Simulation summary

r2SCAN meta-GGA gives HgCs4P2 (space group R-3m, #166) an electron effective mass m* of 0.33 mₑ. DFT (PBEsol) predicts that Sn2Pb7 (space group P-31m, #162) has a formation energy of 0.0 eV per atom. HSE06 hybrid DFT gives TiCaN2 (100) (space group Pmmn, #59) (7.2 Å thick layer) a mean nearest-neighbor separation of 1.984 Å, a slab thickness between the outermost nuclei of 5.654 Å and a shortest interatomic distance of 1.771 Å. r²SCAN+rVV10 predicts that the (001) surface of Cr2Rh3Pt4 (space group C2/m) (15.3 Å film) (remark: not the ground state; doubtful) has an electron work function of 4.7 eV. PET-OMAD-S (machine-learned potential) predicts that Zr2Rh2Au (space group P4/mbm) has an average volume per atom of 17 Å³/atom. r2SCAN meta-GGA gives a free-standing 2D crystal of SnZrTeS3 a mean nearest-neighbor separation of 2.590 Å, a thickness between the outermost atoms of 3.383 Å, a cell length a of 3.694 Å, a unit-cell edge length b of 6.676 Å, a Te–neighbour distance averaged over the 3 closest atoms of 2.960 Å and a S–neighbour distance averaged over the 3 closest atoms of 2.590 Å. HSEsol predicts that the V(Cu)^0 defect (site 2 of 7) in Cu13Pd2 (space group P-1, #2) (supercell of 30 atoms) has an electronic DOS in a window of about ±0.4 eV centered on the Fermi energy of 0.233 states/eV per atom. vdW-DF predicts that AlV2C MAX phase has an electronic DOS in a window of about ±0.4 eV centered on the Fermi energy of 0.557 states/eV per atom. HLE16 gives a free-standing 2D crystal of TaOI2 an E_vac − E_VBM of 6.6 eV. HSE06 hybrid DFT predicts that BaAuO2 (space group C2/m) has an average volume per atom of 23 Å³/atom. DFT (PBEsol) predicts that La5Ir2Zn5 (space group C2/m) (remark: without LO-TO splitting) has a top zone-centre optical mode of 212 cm-1. HSE06 hybrid DFT gives Ni8B3C (space group P422, #89) a calculated band gap of 0.0 eV. HSE06 hybrid DFT predicts that the Zn(In) defect (site 1 of 2) in Al3Ga3In2P8 (space group Pm, #6) (1 out of 4) has a substitutional energy of 0.9 eV. HSE06 hybrid DFT predicts that the (100) surface of Pb2SnSSe2 (space group Imm2) (8.5 Å film) has an electron affinity of 3.3 eV. r²SCAN+rVV10 gives a neutral In vacancy in Y3InO (space group P63/mmc) (30-atom cell) an electronic DOS in a window of about ±0.4 eV centered on the Fermi energy of 0.944 states/eV per atom. r²SCAN+D3(BJ)-ATM predicts that the I(S) defect in Bi2Cu2LaS2O4 (space group C2/m, #12) (1 out of 8) has a substitutional energy of -0.3 eV. MACE-MPA-0 (machine-learned potential) predicts that InLa4Te3 (space group I4/mmm, #139) has an average volume per atom of 34 Å³/atom. DFT-LDA predicts that the V(Si)^0 defect in Li2SiO3 (space group Cmc21, #36) (36-atom cell, μ_i = μ_i(pure element)) (remark: doubtful: it includes the strain energy of another functional's geometry) has a formation energy of 12.0 eV. HLE17 gives Sc5N4 (space group R-3m, #166) an electronic DOS in a window of about ±0.4 eV centered on the Fermi energy of 0.387 states/eV per atom. HISS gives FeRuLaP2 (100) (space group I-4m2, #119) (9.8 Å thick layer) an electron work function of 4.3 eV. HISS+SOC gives cubic BiRb3 (110) (space group Fm-3m, #225) (12.6 Å thick layer) an E_vac − E_VBM of 2.4 eV. WC gives the Ta(W) defect (next to 6 Se) in a sheet of Mo3W2S2Se8 (Ta doping level: 16.7%) an electron work function of 5.4 eV. vdW-DF2 gives the Sc(Cd) defect in chalcopyrite CdSiAs2 (1 out of 8) (remark: doubtful) a substitutional energy of -0.8 eV. r²SCAN+SOC gives the Ta(Ir) defect (13-fold site) in Ir3Si (space group I4/mcm, #140) (1 out of 24) (remark: doubtful: it includes the strain energy of another functional's geometry) a substitutional energy of -1.2 eV. TASK predicts that Ta2Mg2O7 (010) (space group P-1, #2) (5.1 Å thick layer) has an electron affinity of 1.7 eV. PET-OMat-S (machine-learned potential) gives MnCo3Al4 (space group P4/mmm) a single-crystal elastic constant C44 of 137.8 GPa, an isotropic Poisson ratio (VRH) of 0.259, a v_L (polycrystal) of 6.957 km/s, a transverse elastic wave velocity in the polycrystal of 3.967 km/s and a Debye temperature (elastic) of 574.3 K. r2SCAN meta-GGA predicts that the (010) surface of RhCo4Pt3 (space group C2/m) (6.6 Å film) has a mean nearest-neighbor separation of 2.471 Å, a slab thickness between the outermost nuclei of 5.352 Å and a shortest interatomic distance of 2.362 Å. r²SCAN+D3(BJ)+SOC gives the V(Ba)^0 defect in Cu4BaSe3 (space group Cmcm, #63) (32-atom cell, μ_i = μ_i(pure element)) (remark: doubtful: it includes the strain energy of another functional's geometry) a formation energy of 5.2 eV. DFT (PBEsol) gives Li2Mn3Te4 (space group Cm) a density of 5.044 g/cm^3, a mean nearest-neighbor separation of 2.699 Å, a cell length a of 15.98 Å, a unit-cell edge length b of 4.275 Å, a c of 7.460 Å and an angle β between the conventional lattice vectors a and c of 117.1 degrees. rMS-RPBEl gives the Pd(In) defect in InTe (space group Fm-3m, #225) (1 out of 27) an electronic DOS in a window of about ±0.4 eV centered on the Fermi energy of 0.447 states/eV per atom. HISS predicts that LaS2 (100) (space group Pnma, #62) (8.0 Å thick layer) (remark: doubtful: the cells may differ in a second way, such as a distortion that only some of them made, so their differences needn't come from the stated change) has a calculated direct gap E_g,dir of 3.021 eV. HISS gives La3YPo4 (space group Pm-3m) (remark: doubtful: the k-mesh, or the interpolation on it, may be too coarse) an electronic DOS in a window of about ±0.4 eV centered on the Fermi energy of 0.674 states/eV per atom.